crystal & symmetry & functional & volume [Å³ per atom] \\
\hline
Hf4MnRu3 & No. 123 & r²SCAN & 16.5 \\
Y2MgRh4Sn3 & P-4m2 & r²SCAN & 20.4 \\
Cs2TcI5Br & I4mm & r²SCAN+rVV10 & 40.0 \\
ScRhGe & No. 189 & r²SCAN & 16.4 \\
Nb2NiSe4S2 & No. 12 & r²SCAN+rVV10 & 21.0 \\
LaScO2S & P4mm & r²SCAN & 18.4 \\
KYVBr6 & No. 163 & r²SCAN+U+rVV10 & 33.0 \\
Hf4CoCu & No. 123 & r²SCAN & 18.2 \\